* CH₃CHCH₂ on Si-terminated C54-TiSi₂(111): detailed balance with unit sticking on rev-vdW-DF2 (remark: this method missed its lab check on binding energies) desorption rate constant at 200 °C, log10(k/s⁻¹) 10.5, desorption rate constant at 300 °C, log10(k/s⁻¹) 11.8, desorption rate constant at 400 °C, log10(k/s⁻¹) 12.7
* two-atom system of uncharged S and Nb in free space, energy: CM frame, scattering: classical, potential: repulsive part, state: lowest found: scalar-relativistic PBE0 (remark: not checked against measurements) momentum-transfer cross section at 100 eV 3.88 Å², momentum-transfer cross section at 300 eV 2.37 Å², momentum-transfer cross section at 1000 eV 1.17 Å², momentum-transfer cross section at 3000 eV 0.561 Å²
* zinc oxide (ZnO), magnesium atom occupying a zinc lattice site (Mg_Zn), neutral defect, directionally averaged: HSE06 (partly with r2SCAN force constants) + T-matrix and Boltzmann transport (remark: the same calculation in r2SCAN missed its lab check) critical defect concentration for a 10% drop in κL at 300 K 1.1e+20 cm⁻³
* bare Cu(111), trimethoxy(phenyl)silane adsorbed, 1.48 nm² cell: transition-state theory on r2SCAN+rVV10 Arrhenius Ea for molecular desorption at 250 °C 1.49 eV, log10(A_des / s⁻¹) for molecular desorption at 250 °C 19.3, log10(k_des/s⁻¹) for molecular desorption at 150 °C 1.6, log10(k_des/s⁻¹) for molecular desorption at 250 °C 5.0, log10(k_des/s⁻¹) for molecular desorption at 350 °C 7.3, log10(k_des/s⁻¹) for molecular desorption at 450 °C 8.9
* gas-phase reaction NbBr4 → NbBr3 + Br: ωB97M(2)//PBE0-D3(BJ) (remark: not checked against measurements) enthalpy of reaction at 298 K 340.8 kJ/mol
* alpha-gallium oxide (R3̄c, No. 167), phosphorus atom occupying a gallium lattice site (P_Ga), net charge +2 per defect, number density 1 x 10^20/cm^3, scattering by free charge carriers excluded: HSE06 (partly with r2SCAN force constants) + T-matrix and Boltzmann transport (remark: the same calculation in r2SCAN missed its lab check on dopants that give free carriers; the defect's scattering is probably a little low) lattice thermal conductivity perpendicular to the c axis at 300 K 13.0 W/m·K, lattice thermal conductivity along the c axis at 300 K 14.3 W/m·K
* AlN(0001), with NH2 on three in four of the top Al atoms and NH3 on the rest, carrying the product of N-H* + RuO4 → N-RuO3(OH)*, reaction RuO3(OH)* + H2 → (RuO3(OH)·H2)* (with its H-H bond parted), surface cell area 1.00 nm², p = 10 Pa: transition-state theory on rev-vdW-DF2//r2SCAN+rVV10 (remark: not checked against measurements; a higher saddle may lie on the way; a structure isn't fully relaxed; the polar slab has an unscreened field; the reference surface relaxed to a lower form; the surface rearranged as it relaxed) log10 of net reaction events per site per second at 150 °C, disregarding competing reactions -3.8, log10 of net reaction events per site per second at 250 °C, disregarding competing reactions -2.6, log10 of net reaction events per site per second at 350 °C, disregarding competing reactions -1.8, log10 of net reaction events per site per second at 450 °C, disregarding competing reactions -1.2
* ligand-exchange equilibrium [In(H₂O)₆]³⁺ + C₆H₈N₃O₂⁻ ⇄ [In(C₆H₈N₃O₂)(H₂O)₃]²⁺ + 3 H₂O in aqueous medium, ligand, in any protonation state: L-histidinate: PBE0-D3(BJ)/SMD//B3LYP-D4 with no outer waters (remark: the same calculation in ωB97M-V/SMD missed its lab check; the method's mean absolute error on like measurements is 8.8 log units) log K for binding at 25 °C 27.5